Simulation summary

Task: estimate the optB88-vdW//r2SCAN+rVV10 result for the reaction O-H* + HfCp2Me2 → O-Hf(C5H5)Me2* + CpH (HfCp2Me2 = bis(cyclopentadienyl)dimethylhafnium) on hydroxylated monoclinic ZrO2(-111), with 4.5 bridging OH per nm² (1.33 nm² cell) (remark: r2SCAN+rVV10 missed its lab check on barriers; a lower path may exist).
Answer: transition-state energy relative to the separated reactants -0.34 eV